First-principles data

With HSE06-D3(BJ)//r²SCAN+rVV10, we obtain for the reaction Si2H6(g) + H* → Si2H5* + H2(g) (exchange with a surface group; the molecule's Si atom gives one of its own H atoms to the leaving group, and takes the surface's) at a surface Si atom on H-terminated Si(111) (1.15 nm² supercell) (remark: its k-points omit Γ, so the gap may be too wide) an E_LUMO − E_vac of the slab after reaction, with any gaseous byproduct removed of -3.56 eV.